DFT results

4H-silicon carbide, substitutional Bi on the C site (Bi_C), 4H structure, h site of the C sublattice, defect charge +1, 1 × 10^20 defects per cm³, scattering by free carriers omitted by HSE06 (partly with r2SCAN force constants) + T-matrix and Boltzmann transport (remark: the same calculation in r2SCAN missed its lab check on dopants that give free carriers; the defect's scattering is probably a little low; from a small supercell, whose images affect the defect strongly) => lattice thermal conductivity at 300 K (perpendicular to c) 130 W/(m K), lattice thermal conductivity at 300 K (along c) 117 W/(m K)